Simulation summary

Within HSE06 ΔSCF on r2SCAN+rVV10 geometries, a C atom (in C9H17N2Zr; bonded to H, 2 C and Zr; one of 5 alike) of the adsorbed product of the step O-H* + ZrCp(NMe2)3 → O-Zr(C5H5)(NMe2)2* + HNMe2 on am-Ta2O5 with a surface OH concentration of 4.7 per nm² (coverage 0.79 per nm²) (remark: not checked against measurements; one small patch, and a learned potential made the glass; the surface is metastable, as it has a lower form; the product may have lower forms) is found to have a C 1s core-level shift (CLS) vs. C bonded to H, 2 C and Zr in gas-phase ZrCp(NMe2)3 of -0.24 eV.
Zr_Sc in cubic scandium oxide [Ia-3] (on the Sc site with 6 O neighbours at a mean 2.12 Å, net spin 1 μB at charge 0 and 0 μB at charge -1) was studied in DFT (r2SCAN) (remark: one charge is never the lowest (negative U); such barriers missed their lab check, and real ones can be far lower), where its classical electron-capture energy barrier from the crossing of the configuration-coordinate curves, initial charge 0 equals 0.18 eV.
Within dielectric-dependent range-separated hybrid r2SCAN, an intralayer N interstitial in free-standing monolayer InSe (remark: such values missed their lab check) is found to have a charge-state transition level (+/0) referenced to the VBM of 0.76 eV, a charge-state transition level (+/0) under the CBM of 2.42 eV, a defect level ε(+1/0) with respect to the vacuum level of -6.19 eV, a charge-state transition level (0/−) referenced to the VBM of 1.79 eV, a charge-state transition level (0/−) under the CBM of 1.39 eV and a defect level ε(0/-1) with respect to the vacuum level of -5.15 eV.
Ti on Hf's site next to interstitial N in monoclinic HfO2 [P21/c] (net spin 0 μB at charge +3 and 1 μB at charge +2, in a metastable form at charge +3) was studied in DD-r2SCAN (remark: such values missed their lab check), where its Franck–Condon energy EFC in final charge state +3, from the ground-state geometry of initial charge state +2 equals 1.41 eV, its Huang-Rhys parameter for charge state +3, from the relaxed geometry of charge state +2 equals 31, its 1D effective phonon energy ħΩ, charge +3, +3/+2 CCD equals 40 meV, its Franck–Condon energy EFC in final charge state +2, from the ground-state geometry of initial charge state +3 equals 1.49 eV, its Huang-Rhys parameter for charge state +2, from the relaxed geometry of charge state +3 equals 34 and its 1D effective phonon energy ħΩ, charge +2, +3/+2 CCD equals 39 meV.
Within PBEsol on rescaled r2SCAN geometries, an unsupported nanowire of diameter 0.59 nm with its axis along [10-10], made of titanium [P6_3/mmc] (8 atoms per repeat) (remark: partly reconstructed from the ideal cut) is found to have a largest atomic moment, m_max of 0.44 Bohr magnetons, a minimum local magnetic moment (negative if antiparallel to the largest) of -0.10 Bohr magnetons and a Σμ_i over all atoms in the 8-atom cell of 0.89 Bohr magnetons.
An O atom (neighbours Ga at 1.85 Å (which has 4 O), In at 2.06 Å (4 O), Zn at 2.06 Å (4 O); 3.37 Å from the defect) at an O vacancy (charge +2; the missing O was bonded to 1 In, 1 Ga and 1 Zn; nearest metals Ga at 2.0 Å, Zn at 2.3 Å, In at 2.8 Å, Ga at 3.1 Å and Zn at 3.1 Å) in amorphous phase of In-Ga-Zn-O with 1:4:1 cation stoichiometry (1 eV broadening, energy scale calibrated to ZnO's measured peak) was studied in r2SCAN with a full core hole (remark: such values missed their lab check; a learned potential made the glass; includes a lasting rearrangement of the glass), where its rising-edge energy at 0.25 Mb in the O K-edge absorption spectrum equals 531.31 eV, its E_centroid (O K-edge XAS, 528–548 eV) equals 538.40 eV, its energy of the 1st of 4 peaks in the oxygen K-edge X-ray absorption spectrum equals 534.3 eV, its energy of the 2nd of 4 peaks in the O K-edge XANES equals 536.7 eV, its energy of the 3rd of 4 absorption maxima at the oxygen K edge equals 538.4 eV and its O K-edge XAS peak position (4th of 4 peaks) equals 542.1 eV.
Al(C2H5)3 on Al/Ni-terminated NiAl(110) with 2.4 dmap nm⁻² preadsorbed (1.64 nm² cell, dmap: 1-dimethylamino-2-propoxide) was studied in RPBE//rev-vdW-DF2 (remark: the same calculation in rev-vdW-DF2 missed its lab check on clean surfaces; it may split as it lands; the layer has a lower arrangement that the search missed; the clean surface's cell may differ in width; it binds differently on the clean surface), where its coverage-induced change in adsorption energy from the clean surface (positive if weaker) equals 0.21 eV.
Within HSE06 on r2SCAN geometries, a Zn atom (bonded to 4 O; 3.23 Å from the defect) at an O vacancy (charge +2; the missing O was bonded to 2 Ga and 1 Zn; nearest metals Ga at 2.0 Å, Ga at 2.1 Å, Zn at 2.1 Å, Ga at 2.2 Å and Ga at 3.2 Å) in a-GaZnO (Ga:Zn = 1:1) (remark: such values missed their lab check; a learned potential made the glass; includes a lasting rearrangement of the glass) is found to have a ⁶⁷Zn C_Q of -23.4 MHz.
12.5 cat.% Al-doped monoclinic (P21/c) ZrO2 with charge-compensating vacancies on 3.12% of the oxygen sites and the dopants filling consecutive cation planes perpendicular to the c axis of the polar phase (stress-free, Zr28Al4O62 cell) was studied in HSE06 on r2SCAN+rVV10 geometries (remark: not checked against measurements; the polar phase is strongly distorted; the monoclinic phase is strongly distorted), where its total energy difference with respect to the polar Pca2_1 polymorph equals -42.3 meV per formula unit.
Within rev-vdW-DF2 with HSE06 band edges, Cu_Sb in BiSbTe3 [P2/m] (an ordered alloy, with the pure elements as reservoirs) (remark: an unsure finite-size correction; not checked against measurements) is found to have a ΔHf (EF = E_VBM + Eg/2) of 0.55 eV and a preferred defect charge q with the electron chemical potential at mid-gap of -2 e.
Within DFT (r2SCAN), Cl_i in hafnium [P6_3/mmc] (most stable site, Cl next to 6 Hf, Cl taken from HCl with release of H2) (remark: not checked against measurements) is found to have a dissolution energy neglecting zero-point vibrations of 0.19 eV and a ZPE-corrected solution energy of 0.21 eV.
Within DFT (PBEsol), an isolated Co atom adsorbed at the B-type ledge of Os(0001) (triangular microfacet geometry) (remark: the same calculation in r2SCAN+rVV10 missed its lab check on barriers) is found to have a migration barrier on the upper terrace, by hopping of 0.402 eV and an activation energy for adatom hopping along the foot of the step of 0.559 eV.
Ag_Si in rhodium silicide [Pnma] was studied in DFT (r2SCAN) (remark: not checked against measurements), where its defect formation energy of dissolved Ag, chemical potentials fixed by bulk Ag and bulk Si equals 3.48 eV.
C diffusing interstitially in AlTiN2 [I4_1/amd] (at rest C takes a site of N and pushes that atom out, at the highest saddle for diffusion in three dimensions, C next to 2 N and 1 Al and 1 Ti) was studied in DFT (r2SCAN), where its d_min(C-N) equals 1.61 Å, its d_min(C-Al) equals 1.78 Å, its d_min(C-Ti) equals 1.84 Å, its distance between the C atom and the closest Al site of the perfect lattice equals 1.28 Å and its C hop length equals 2.19 Å.
Within r2SCAN+rVV10, an α-In2Se3-type monolayer of Al2S2Se (S-Al-Se-Al-S from the bottom) (uniform polarization reversal at fixed lattice, at the transition state) (remark: not checked against measurements) is found to have a shortest Al–S interatomic distance for Al with 6 neighbours of 2.30 Å, a longest Al–S bond length (6-fold coordinated Al) of 2.36 Å, a shortest Al–Se interatomic distance for Al with 6 neighbours of 2.34 Å and a longest Al–Se bond length (6-fold coordinated Al) of 3.45 Å.
a Ga dangling bond back-bonded to three As atoms near the Al2O3/In0.5Ga0.5As(110) interface (1.2 Å into the In0.5Ga0.5As from interface 1, the upper (110) face of In0.5Ga0.5As against Al2O3, total charge -1, reaction: Ga-H + H in a bond of the channel → bare Ga + H2) was studied in HISS (remark: one path at one site in one model; the atom ends bonded to another, not bare; the bonds that change differ from those named; not checked against measurements), where its activation energy of the reverse reaction equals 1.07 eV and its energy difference between final and initial states, E_f − Ei equals -0.02 eV.
the gas-phase proton-transfer reaction IrCl3 + HCOOH → Ir(HCOO)Cl2 + HCl was studied in CCSD(T)//ωB97X-D3(BJ) (remark: the same calculation in ωB97M-V missed its lab check on activation energies; strong spin-orbit coupling is left out; its basis overbinds saddles with such heavy atoms, so the barrier is probably too low), where its 298 K activation enthalpy for the triplet channel measured from the separated-reactant asymptote equals -1.6 kJ mol⁻¹.
Within DFT (r2SCAN), GaN in the flat-layer P6_3/mmc-type hexagonal structure (planarity imposed), with Mg on 8.33% and Si on 8.33% of cation sites (clamped to the wurtzite phase's (0001) plane at -2% biaxial strain, one quasi-random Ga40Mg4Si4N48 cell) (remark: not checked against measurements) is found to have an energy above the wurtzite film of 633.5 meV per formula unit.
An O atom (bonded to 4 In at 2.11 to 2.42 Å) in amorphous In-Ga-Zn oxide (In:Ga:Zn = 10:1:1) (defect-free, quenched sample 6) was studied in r2SCAN with semicore states (remark: such values missed their lab check; a learned potential made the glass), where its ¹⁷O quadrupole coupling constant (C_Q) equals -2.33 MHz.
V_O near the HfO2/GaN(0001) interface (3.7 Å into the amorphous HfO2 from interface 1, the Ga face, (0001), of GaN against HfO2, at a site bonded to 3 Hf) was studied in HISS (remark: one site in one model; shallow levels aren't counted; includes a wider rearrangement of the stack; a lower structure may be missing), where its stable charge from the valence band maximum to the conduction band minimum of GaN equals 2 e.
Within HSE06 (partly with r2SCAN force constants) + T-matrix and Boltzmann transport, Rh_Ga in monoclinic gallium oxide (octahedral Ga site, neutral, 1e20 defects/cm³, averaged over directions) (remark: the same calculation in r2SCAN missed its lab check) is found to have a lattice thermal conductivity κL at 300 K in the mass-only approximation for defect scattering of 15.9 W/(m K) and a phonon thermal conductivity at 300 K with defect-induced force-constant changes but no mass difference of 15.7 W/(m K).
interstitial O near the interface of Al2O3 on Al0.25Ga0.75N(0001) (4.8 Å into the Al0.25Ga0.75N from interface 1, the Ga face, (0001), of Al0.25Ga0.75N against Al2O3, bonded to 2 Al + 2 Ga at charge +2, bonded to 3 Al at charge -2) was studied in hybrid DFT (HSE06) (remark: one site in one model; includes a wider rearrangement of the stack; the defect moves or rebonds away from this site; this method missed its lab check; includes rebonding), where its 1D configuration coordinate offset ΔQ, charge states +2/0 equals 36.1 amu^½ Å.
a near-interface O vacancy with N incorporated in an amorphous Al2O3/bixbyite In2O3(001) stack (2.4 Å into the bixbyite In2O3 from interface 1) was studied in TASK (remark: one site in one model; shallow levels aren't counted; the passivant doesn't stay bonded at the defect; the defect moves or rebonds away from this site; includes a wider rearrangement of the stack; a more oxidized form may be more stable), where its net charge of the most stable defect state at EF − EV = 0 in bixbyite In2O3 equals 5 e.
S substituting for N at an a-type threading edge dislocation (TED) in gallium nitride [P6_3mc] (Burgers vector 1/3⟨11-20⟩, line along [0001], glide plane (1-100), core structure: 8 ring, one defect per 10.4 Å of line) was studied in dielectric-dependent r2SCAN hybrid on r2SCAN geometries (remark: the same calculation in r2SCAN missed its lab check in Si; the clean core has a lower form, which was corrected for; the core shifts or is rebuilt, so it depends on the defects' spacing), where its binding energy to the dislocation in charge state +1 (positive = attractive) equals 2.00 eV.
Within DFT (r2SCAN), the O_Se–P_Se center in 2H-tungsten diselenide [P6_3/mmc] (2H polytype, at the measured lattice, charge -1, C3v symmetry, local vibrational mode: the 2nd highest of 5, 2-fold degenerate) is found to have a vibrational frequency in the harmonic approximation of 478 cm^-1 and an ω_harm (¹⁶O→¹⁸O at defect O) of 451 cm^-1.
An O atom (bonded to 4 In; 3.23 Å from the defect) at an O vacancy (charge 0; the missing O was bonded to 3 In; nearest metals In at 1.8 Å, In at 1.9 Å, In at 2.4 Å, Zn at 3.0 Å and In at 3.8 Å) in amorphous In-Zn oxide (In:Zn = 5:1) was studied in DFT (r2SCAN) (remark: not checked against measurements; a learned potential made the glass; with the core hole its sign may differ), where its O 1s BE shift (initial state only) vs. mean O BE of the defect-free film equals 0.02 eV and its O 1s BE shift (initial state only, same atom, defective minus pristine) equals -0.14 eV.
the gas-phase proton-transfer reaction Mo(NH2)2Cl3 + NH3 → Mo(NH2)3Cl2 + HCl was studied in PW6B95-D3(BJ)//ωB97X-D3(BJ) (remark: the same calculation in ωB97M-V missed its lab check on transition metals' reaction enthalpies), where its ΔHr(T = 298 K) equals 33.0 kJ mol⁻¹.
An O atom (bonded to 3 Ga; 3.96 Å from the defect) at interstitial H (charge +1; as a hydroxyl; nearest metals Ga at 2.3 Å, Zn at 2.5 Å, In at 2.6 Å, Ga at 3.0 Å and In at 3.2 Å) in amorphous phase of In-Ga-Zn-O with 2:3:1 cation stoichiometry was studied in DFT (r2SCAN) (remark: not checked against measurements; a learned potential made the glass; without the cell's charged background, about 0.2 eV higher per unit of positive charge; with the core hole its sign may differ), where its O 1s BE shift (initial state only) vs. mean O BE of the defect-free film equals 0.91 eV and its O 1s BE shift (initial state only, same atom, defective minus pristine) equals 0.46 eV.
Within r2SCAN on HSE06 geometries, Si on Y's site next to Zr on Y's site in cubic Y2O3 [Ia-3] (charge +1, spin 1/2, on the Y site with 6 O at a mean 2.28 Å and the Y site with 6 O at a mean 2.28 Å, about C1 symmetry, nucleus: O with 1 Si at 1.66 Å, 2 Y at 2.49 to 2.66 Å and 1 Zr at 2.76 Å, 2.76 Å from the atom with the most spin) (remark: this charge is never the stable one; in a test radical the isotropic part was over 25% off the all-electron value) is found to have a ¹⁷O isotropic hyperfine coupling constant of -41.9 MHz and a ¹⁷O anisotropic HFCC A_aniso (A∥ = A_iso + 2A_aniso) of -2.50 MHz.
Within LDA on r2SCAN+rVV10 geometries, an MFM capacitor at V = 0 (film: Pca21 Hf0.5Zr0.5O2 (001), both electrodes: TiN (111) with Ti termination) (8 cation planes thick, ordered alloy, rock-salt TiN strained to fit the film, abrupt single-domain model, polarization counted from cubic fluorite, with Nb in place of all the outermost cations and 1/2 O added for each outermost cation at its top interface, at the bottom electrode) (remark: the same calculation in r2SCAN+rVV10 missed its lab check; includes any change in the interface's bonding) is found to have a ferroelectric modulation of the electron barrier height (polarisation away from minus towards the electrode) of 0.54 eV.
An O atom (bonded to 4 In; 3.60 Å from the defect) at an O vacancy holding one H (charge -1; as H on metal; the missing O was bonded to 3 In and 1 Ga; nearest metals Ga at 1.7 Å, In at 1.9 Å, In at 2.4 Å, In at 2.5 Å and In at 3.6 Å) in a-InGaO (In:Ga = 3:1) was studied in DFT (r2SCAN) (remark: such values missed their lab check; a learned potential made the glass; it may ionize in a larger cell; metals trap two of the electrons, and in HSE06 such forms are almost never as stable as charge +1), where its ¹⁷O quadrupole coupling constant (C_Q) equals 1.64 MHz and its EFG asymmetry parameter η equals 0.79.
vacancy-compensated Tm-doped Pca2₁ Hf0.5Zr0.5O2, Tm on 6.25% of cation sites and vacancies on 1.56% of O sites (stress-free, one quasi-random Hf15Zr15Tm2O63 cell, single domain, axis 1 the long one and 3 along the polarization as counted from fluorite) was studied in DFT (PBEsol) (remark: not checked against measurements), where its elastic constant C44 equals 81 GPa, its elastic constant C55 equals 78 GPa and its elastic constant C66 equals 113 GPa.